| Formula | Space group | System | Functional | Remark | Result |
|---|---|---|---|---|---|
| VAu7 | #225 | on the lattice of VRh7 | PBEsol | - | lowest optical phonon frequency at Γ (imaginary shown as negative) 85.01 1/cm |
| NbRh2Zn | I4/mmm | - | HSE06 | - | lowest optical phonon frequency at Γ (imaginary shown as negative) 153.1 1/cm |
| Pb3Sn2SeTe4 | #166 | +0.8% biaxial strain in the (11-20) plane | PBEsol | - | lowest optical phonon frequency at Γ (imaginary shown as negative) 23.47 1/cm |
| InGa3As3N | #6 | +2.4% uniaxial strain along [001] | r2SCAN | - | lowest optical phonon frequency at Γ (imaginary shown as negative) 59.30 1/cm |
| Y2Fe4Si3Ge | #38 | - | PBEsol | - | lowest optical phonon frequency at Γ (imaginary shown as negative) 112.2 1/cm |
| NiAuSn | #139 | - | HSE06 | - | lowest optical phonon frequency at Γ (imaginary shown as negative) 60.89 1/cm |
| TiPtHg | #129 | - | HISS | - | lowest optical phonon frequency at Γ (imaginary shown as negative) 46.93 1/cm |
| TaTiNb4Si4 | P4/m | -0.5% biaxial strain in the (001) plane | PBEsol | - | lowest optical phonon frequency at Γ (imaginary shown as negative) 115.0 1/cm |
| Al7Sn3 | #12 | - | PBEsol | - | lowest optical phonon frequency at Γ (imaginary shown as negative) 37.25 1/cm |
| magnesium metastannate | #11 | -2.4% uniaxial strain along [010], other dimensions held | BEEF-vdW | - | lowest optical phonon frequency at Γ (imaginary shown as negative) 90.10 1/cm |
| SnSi7 | P-4m2 | +2.4% biaxial strain in the (001) plane | PBEsol | - | lowest optical phonon frequency at Γ (imaginary shown as negative) 74.69 1/cm; average lattice thermal conductivity at 300 K 36.20 W/mK; phonon thermal conductivity κ_ph in the plane normal to c at 300 K 44.15 W/mK; κ_L,c(300 K) 20.30 W/mK; isotropic average of the lattice thermal conductivity tensor at 300 K in the absence of isotopic disorder 38.86 W/mK |
| AuGa | #62 | - | HSE06 | doubtful: it relaxed to a cell whose proportions differ from the given one's by over 8% | lowest optical phonon frequency at Γ (imaginary shown as negative) 33.77 1/cm |
| CrNiIrPt | #47 | - | PBEsol | - | lowest optical phonon frequency at Γ (imaginary shown as negative) 101.9 1/cm |
| NaZn2AlTe4 | #121 | - | optPBE-vdW | - | lowest optical phonon frequency at Γ (imaginary shown as negative) 38.42 1/cm |
| LiCrSe2 | #160 | - | PET-OMat-S (machine-learned potential) | - | lowest optical phonon frequency at Γ (imaginary shown as negative) 121.3 1/cm |
| GaAlNP | #156 | -2.25% uniaxial strain along [11-20], other dimensions held | PBEsol | - | lowest optical phonon frequency at Γ (imaginary shown as negative) 62.81 1/cm |
| Sc2AgGa | Fm-3m | - | MACE-MPA-0 (machine-learned potential) | - | lowest optical phonon frequency at Γ (imaginary shown as negative) 75.67 1/cm |
| SrPt2Hg3 | #191 | +2.25% shear strain between [0001] and [11-20] | HSE06 | - | lowest optical phonon frequency at Γ (imaginary shown as negative) 28.55 1/cm |
| rutile SnO2 | P42/mnm | +1.6% uniaxial strain along [110] | HISS | - | lowest optical phonon frequency at Γ (imaginary shown as negative) 147.2 1/cm |
| TaBrCl | #156 | - | LDA | doubtful: the cells may be in different spin or electronic states, so their differences needn't come from the stated change | lowest optical phonon frequency at Γ (imaginary shown as negative) 145.6 1/cm |
| InFeB2O6 | #148 | +2% uniaxial strain along [11-20], other dimensions held | r2SCAN | not the ground state | lowest optical phonon frequency at Γ (imaginary shown as negative) 174.5 1/cm |
| L10 NiFe | P4/mmm | +3% uniaxial strain along [100], other dimensions held | HSE06 | - | lowest optical phonon frequency at Γ (imaginary shown as negative) 208.4 1/cm |
| trinickel aluminide | #225 | - | PBEsol | - | lowest optical phonon frequency at Γ (imaginary shown as negative) 189.0 1/cm |
| MoPt | #51 | -0.8% biaxial strain in the (010) plane | PBEsol | - | lowest optical phonon frequency at Γ (imaginary shown as negative) 98.02 1/cm |